First-principles data

Compound  System  Method  Remark  Core-level F 1s binding energy (from the valence band maximum of monolayer MoS2, calibrated to one measured line) [eV]
1L MoS2 covered by amorphous Al2O3  added F atom (bonded to 2 Al at 1.77 to 2.04 Å with an angle of 126°; 2.0 Å into the amorphous Al2O3 from the interface) at an O dangling bond (backed by two Al) with F in place of the O (charge 0; 2.0 Å into the amorphous Al2O3 from the interface) in a stack  PBEsol ΔSCF on HSE06+D3(BJ) geometries  atoms' shifts narrowly missed their lab check; one small model of the interface  684.97